freestanding (101)-oriented HfO2 thin film 12 cation layers thick, cut from the ferroelectric orthorhombic Pca2_1 phase, P ∥ c, 3 H2O(ads) per face and 1 H⁺ transferred (+ face → − face) per 36 Å² cell by r2SCAN+rVV10 (remark: not checked against measurements; some molecules are loosely bound and turn easily; sensitive to the arrangement of H; the k-mesh can miss a band edge) => χ (bulk CBM, P⁺ surface) 2.05 eV, electron affinity of the P− face measured from the bulk EC 0.87 eV
the gas-phase reaction WF → W + F by a collision-limit estimate on PBE0-D3(BJ) (remark: not checked against measurements; a ground state's spin is unsure) => upper limit of log10 k∞ (k∞ in s⁻¹) at 200 °C -40.8, upper limit of log10 k∞ (k∞ in s⁻¹) at 300 °C -31.1, upper limit of log10 k∞ (k∞ in s⁻¹) at 400 °C -24.3
removal of one neutral oxygen atom from SO2F⁺ in vacuum to leave SOF⁺ by ωB97M-V//ωB97X-D3(BJ) (remark: not checked against measurements) => dissociation energy D_0 2.70 eV
amorphous Ga-Zn oxide (Ga:Zn = 2:1), Zn atom (bonded to 4 O; 3.85 Å from the defect) at an O vacancy holding one H (charge -1; as H on metal; the missing O was bonded to 2 Ga and 2 Zn; nearest metals Ga at 1.1 Å, Ga at 1.7 Å, Zn at 2.5 Å, Ga at 3.2 Å and Zn at 3.4 Å) by HSE06 on r2SCAN geometries (remark: such values missed their lab check; a learned potential made the glass; metals trap two of the electrons, and in HSE06 such forms are almost never as stable as charge +1; includes a lasting rearrangement of the glass) => ⁶⁷Zn NQCC (C_Q) 38.1 MHz
gas-phase dissociative electron attachment e⁻ + Ga(iPr)2 → Ga(iPr) + iPr⁻ by r2SCAN-D4//ωB97X-D3(BJ) (remark: not checked against measurements) => minimum energy thermochemically required for the reaction at 0 K 1.50 eV
zinc-blende SiGe (space group F-43m, #216), Si-site Se (SeSi), ordered alloy, total magnetic moment 1 μB for q = +1 and 0 μB for q = 0 by HISS (remark: such values missed their lab check) => classical (Franck-Condon) emission energy for radiative electron capture at charge +1 0.28 eV, optical ionization energy (vertical) for electron detrapping from charge 0 0.33 eV, Eem^vert (h⁺ capture, initial q = 0) 1.02 eV, E_abs for hole photoemission to the valence band from q = +1 (vertical) 1.07 eV
Al(CH3)BrCl* decomposition to AlBrCl* + CH3* on an Al-terminated γ-TiAl(110) slab by rev-vdW-DF2 (remark: this method missed its lab check) => transition-state energy relative to the adsorbed reactant 0.34 eV, Ea,app (from the gas-phase reactant) -1.42 eV
gas-phase ion-pair formation e⁻ + OiPr → iPr⁺ + O⁻ + e⁻, parent molecule: isopropoxyl radical by B2GP-PLYP-D3(BJ)//ωB97X-D3(BJ) (remark: not checked against measurements) => minimum energy thermochemically required for the reaction at 0 K 9.75 eV
bare Mo(110) slab, 1,3-dimethylimidazol-2-ylidene adsorbed, in-plane cell area 1.12 nm², pressure of the gas 10 Pa by transition-state theory on rev-vdW-DF2//r2SCAN+rVV10 (remark: this method missed its lab check on desorption) => log10(θ) at adsorption-desorption equilibrium for the intact molecule, 250 °C, reactions ignored 0.0
Ce-doped polar orthorhombic HfO2 (Pca2₁) with Ce on 18.8% of cation sites, zero external stress, single Hf26Ce6O64 SQS cell, concerted ferroelectric switching via tetragonal geometry by r2SCAN+rVV10 => volume per cation site (TS) 34.48 Å^3, calculated band gap (at the transition state) 2.4 eV
gaseous AsH2(OEt), name: ethoxyarsine by binary-encounter-Bethe (BEB) theory on Hartree-Fock orbitals with an ωB97M-V threshold (remark: not checked against measurements) => total ionisation cross section σ_ion for 12 eV electrons 0.338 Å², total ionisation cross section σ_ion for 15 eV electrons 1.36 Å², total ionisation cross section σ_ion for 20 eV electrons 3.77 Å², total ionisation cross section σ_ion for 30 eV electrons 7.38 Å², total ionisation cross section σ_ion for 50 eV electrons 10.4 Å², total ionisation cross section σ_ion for 70 eV electrons 11.0 Å²
Ir(111) (clean surface), C atom (bonded to O and 2 C, and to Ir of the surface; C-O 1.39 Å, C-C 1.49 to 1.53 Å, C-surface Ir 2.15 Å) of intact adsorbed hexafluoroacetylacetone (enol), adsorbed at a surface density of 0.98 × 10¹⁴ per cm² by r2SCAN on r2SCAN+rVV10 geometries => net Bader charge of the carbon atom in the ground state 0.54 e, net Bader charge of the core-ionized carbon atom, core-hole charge included -0.45 e, increase in the adsorbate's Bader electron population with the core hole (an overestimate of the charge transfer) 0.87